First-principles data

When a Pd-for-Al substitution (PdAl) in Al3Sc (scandium trialuminide) in Pm-3m is calculated with LAK + defect scattering theory (remark: not checked against measurements), the Δρ0/c in the dilute limit is 11.9 μΩ cm per at.%.